Formula; Space group; System; lab value; Functional; Remark; Surface energy per unit area [J m-2]
chalcopyrite CuInSe2; I-42d; (110) surface, 8.2 Å film; -; PET-OMAD-S (machine-learned potential); -; 0.37
orthorhombic PtPdAuIn; Pmm2; (110) facet, 9.5 Å slab; -; PET-MAD-S 1.6 (machine-learned potential); -; 1.07
zinc-blende beryllium telluride; -; (110) facet, 9.9 Å slab; -; DFT (PBE); doubtful: it includes the strain energy of another functional's geometry; 0.41
TiCrP; P-62m; (10-10) surface, 5.5 Å film; -; DFT-LDA; doubtful: it includes the strain energy of another functional's geometry; 3.01
MnCoNi2; F-43m; (110) surface, 5.9 Å film; -; MEAM (force field); -; 1.74
tetragonal Co2Cu2Al; I4/mmm; (001) facet, 7.3 Å slab; -; EAM (force field); -; 1.57
rhombohedral TiNbRu4Al2; R-3m; (10-10) facet, 3.7 Å slab; -; DFT (PBEsol); -; 2.97
C54 TiGe2; Fddd; (100) surface, 3.7 Å film; -; DFT-LDA; doubtful: it includes the strain energy of another functional's geometry; 1.72
rhombohedral GaAlPSb; R3m; (11-20) facet, 6.2 Å slab; -; DFT (PBEsol); -; 0.64
low cristobalite (silicon(IV) oxide); -; (100) facet, 5.1 Å slab; SiO2 (amorphous): mean surface energy = 0.259 J/m² (296 K, surface enthalpy, dried precipitated silica gel, heat of solution calorimetry); optB86b-vdW; doubtful: it includes the strain energy of another functional's geometry; 0.78
WNb; Cmmm; (100) surface, 11.2 Å film; -; WC; doubtful: it includes the strain energy of another functional's geometry; 3.62
monoclinic Ag3In; C2/m; (100) facet, 15.1 Å slab; -; PET-OMat-S (machine-learned potential); -; 0.56
tetragonal SrPbZrTiO6; I-4; (100) facet, 8.6 Å slab; -; revPBE; doubtful: it includes the strain energy of another functional's geometry; 0.86
alpha-anhydrous cadmium sulfate; -; (100) facet, 6.5 Å slab; -; r2SCAN+D3(BJ); -; 0.61
trigonal Ge4Si3C; P3m1; (11-20) facet, 3.8 Å slab; -; PET-OMAD-S (machine-learned potential); -; 0.82
Co; Fm-3m; (110) surface, 8.7 Å film; Co (Fm-3m): mean surface energy = 1.95 J/m² (solid-vapour, near melting point); DFT-LDA; -; 3.17